DFT results

When rock-salt TiN [Fm-3m] ((110) plane strained biaxially by +2%) is calculated with GFN1-xTB (tight binding), the strain energy is 9.526 meV per atom and the mean biaxial stress (tension positive) is 7.444 GPa.
We ran DFT-PBEsol on HfPdGe2Si2 [C2] (at 5 GPa) and found that its volume is 15.4 A^3/atom.